DFT results

We ran ωB97M-V//r2SCAN+rVV10 on the reaction O-H* + O-SiH2I* → (O)2SiH2* + HI (later ligand exchange; following O-H* + SiH2I2 → O-SiH2I* + HI; the grafted Si is bonded to one O of the surface) on a-InGaZnO₄ surface, OH coverage 6.9 nm⁻² (surface cell area 1.16 nm²) (remark: r2SCAN+rVV10 missed its lab check on barriers; one patch of a glass that a learned potential made; the forward barrier counts from a state in which a bond has already changed; the saddle may be that of another motion) and found that its activation barrier (from an intermediate) is 0.55 eV, its reverse barrier (from an intermediate) is 1.10 eV and its overall barrier (largest rise from any state to a later one, desorption included) is 0.95 eV.
We ran DFT (r2SCAN) on a Zn atom (bonded to 4 O; 3.50 Å from the defect) at an O vacancy holding two H (charge 0; as two H on metals; the missing O was bonded to 2 Ga and 1 Zn; nearest metals Ga at 1.8 Å, Ga at 1.9 Å, Zn at 2.4 Å, Zn at 2.6 Å and Ga at 3.4 Å) in amorphous gallium zinc oxide with an atomic Ga:Zn ratio of 1:1 (remark: such values missed their lab check; a learned potential made the glass; includes a lasting rearrangement of the glass) and found that its quadrupole coupling C_Q of ⁶⁷Zn is 14.0 MHz and its field-gradient asymmetry η is 0.56.